Calculated properties

| Crystal | Symmetry | System | Theory | Remark | Result | measured |
|---|---|---|---|---|---|---|
| WCo4Rh4 | Cm | +1% biaxial strain in the (100) plane | HSE12 | - | theoretical E_gap 0.00 eV | - |
| strontium calcium tin silicide (Sr₆Ca₆SnSi₅) | P-6 | +1.5% biaxial strain in the (0001) plane, other dimensions held | DFT-PBEsol | - | E(ε) − E(0) 3.441 meV per atom; avg. in-plane stress (+ = tension) 1.252 GPa | - |
| ScAuNiGa intermetallic | P6₃mc | - | PET-OMat-S (machine-learned potential) | - | G_H 43.15 GPa; Hill Young's modulus E_H 115.2 GPa; elastic constant C11 179.5 GPa; elastic constant C12 107.9 GPa; elastic constant C13 72.87 GPa; elastic constant C33 184.9 GPa | - |
| beryllium lead nitride (BePbN₂) | I-42d | on the lattice of BeGeN2 | DFT-PBEsol | - | G_H 78.76 GPa; Hill Young's modulus E_H 220.3 GPa; elastic constant C11 427.4 GPa; elastic constant C12 352.9 GPa; elastic constant C13 319.2 GPa | - |
| Ga₂B₆N₅P₃ | P3m1 | - | DFT-PBEsol | - | formation energy -0.37 eV per atom | - |
| PdO2F | C2221 | - | r2SCAN+SOC | - | DOS near E_F (about ±0.2 eV) 0.461 states/eV per atom | - |
| calcium manganese sulfide (Ca₂MnS₃) | C2/m | at 6 GPa | DFT-PBEsol | - | longest Ca bond length in the first coordination shell 2.719 Å; volume change -7.294 % | - |
| Mn₂CoPb intermetallic | F-43m | on the lattice of Mn2CoGe | DFT-r2SCAN | - | average nearest-neighbor distance ⟨d_NN⟩ 2.578 Å; average nearest-neighbor distance at the 8-coordinate Pb site 2.578 Å | - |
| Rh₃IrAl₄ intermetallic | P4/mmm | - | SevenNet-0 (machine-learned potential) | - | G_H 47.45 GPa; Hill Young's modulus E_H 132.4 GPa; elastic constant C11 253.0 GPa; elastic constant C12 190.1 GPa; elastic constant C13 188.5 GPa; elastic constant C33 254.6 GPa | - |
| PbMn2Cl6 | P-31m | -2% uniaxial strain along [0001] | DFT-PBEsol | - | maximum spin magnetic moment on a single atom 4.401 μB; magnetocrystalline anisotropy energy (positive for an easy axis) -0.038 meV per atom; magnetocrystalline anisotropy constant K (K > 0 for an easy axis) -0.249 MJ/m³; M_orb for the most magnetic atomic species 0.005 μB; E(ε) − E(0) 0.934 meV per atom; uniaxial stress σ (positive in tension) -0.545 GPa | - |
| Ga₂AlN₂As | P6₃mc | - | DFT-HSE06 | - | theoretical E_gap 0.00 eV | - |
| ScHfSn intermetallic | P4/nmm | - | DFT-HSE06 | doubtful: it includes the strain energy of another functional's geometry | formation energy -0.57 eV per atom | - |
| BeHg₃Se₂Te₂ | Cmm2 | - | DFT-r2SCAN | - | hole effective mass m_h* harmonically averaged over directions 0.688 mₑ | - |
| VZr₄S₆Se₄ | P3m1 | - | rVV10 | - | V/N 23.3 Å³/atom | - |
| SrCaMgGa₇ intermetallic | P-4m2 | - | DFT-r2SCAN | doubtful | DOS near E_F (about ±0.4 eV) 0.211 states/eV per atom | - |
| YIrAgAl5 | C2/m | +1% uniaxial strain along [010] | DFT-HSE06 | - | theoretical E_gap 0.00 eV | - |
| ordered Cd₀.₇₅Hg₀.₂₅Se₀.₂₅S₀.₇₅ | P1 | - | MACE-MPA-0 (machine-learned potential) | - | v_t (polycrystal) 1.591 km/s; Debye temperature Θ_D from the average sound velocity 177.0 K | - |
| RnF₃ | P2₁/c | on the lattice of XeF3 | r2SCAN+D3(BJ) | doubtful | hole effective mass m_h* harmonically averaged over directions 4.643 mₑ | - |
| Ir₃Se₂Te₄ | C2/m | - | DFT-PBEsol | - | wavenumber of the lowest-lying optical phonon at the Brillouin zone centre (negative if imaginary) 65.46 cm^-1 | - |
| K₂InAsI₆ | R3 | - | DFT-PBEsol | - | formation energy -0.92 eV per atom | - |
| MnNi₂ intermetallic | C2/m | +1.5% uniaxial strain along [010] | DFT-PBEsol | - | net magnetization 0.00 μB/atom | - |
| In2AlSe4 | P-42c | - | DFT-PBEsol | - | formation energy -0.51 eV per atom | - |
| Zr₃Pd₄In₂ intermetallic | P-3m1 | at 6 GPa | r2SCAN+SOC | - | theoretical E_gap 0.00 eV | - |
| AgCN | R3m | -1% biaxial strain in the (11-20) plane | r2SCAN+D3(BJ) | doubtful: it relaxed to a cell whose proportions differ from the given one's by over 8% | m_e* 0.56 mₑ | - |
| BaNiTe₂O₈ | R-3 | - | PBEsol+DMFT | - | maximum long-time d-shell magnetic moment in the paramagnetic phase 1.843 μB; largest unscreened (instantaneous) d-shell local moment 1.891 μB | - |
| bcc Fe | Im-3m | spins parallel | AM05 | - | net magnetization 2.13 μB/atom | Fe (bcc, Im-3m): saturation moment per atom = 2.219 μB (extrapolated to 0 K) |
| manganese monoselenide (MnSe) | P-3m1 | - | rev-vdW-DF2 | not the ground state | elastic constant C12 41.23 GPa; elastic constant C13 14.06 GPa; elastic constant C33 40.82 GPa; elastic constant C44 4.03 GPa; maximum spin magnetic moment on a single atom 2.321 μB; Voigt-Reuss-Hill Poisson ratio ν_VRH 0.367 | - |
| cadmium zinc sulfide (CdZn₆S₇) | R3m | - | Stillinger-Weber (force field) | - | V/N 20.4 Å³/atom | - |
| Sb₂S₂Se | R3m | - | PET-OMAD-S+D3(BJ) (machine-learned potential) | - | elastic constant C44 34.04 GPa; Voigt-Reuss-Hill Poisson ratio ν_VRH 0.296 | - |
| TiPt₈ intermetallic | I4/mmm | - | DFT-PBEsol | - | DOS near E_F (about ±0.2 eV) 0.909 states/eV per atom | - |
| vanadium lead oxide (VPbO₂) | R-3m | spins tetrahedral | DFT (LDA) | - | net magnetization 0.00 μB/atom | - |
| zirconium tungsten molybdenum carbide (ZrW₂MoC₄) | C2/m | - | DFT-r2SCAN | - | density 11.35 g/cm3 | - |